Computed values

## Ba2SbCl (space group R-3m, no. 166)
r2SCAN+rVV10 results
remark: without LO-TO splitting
highest Γ-point phonon frequency: 126 cm⁻¹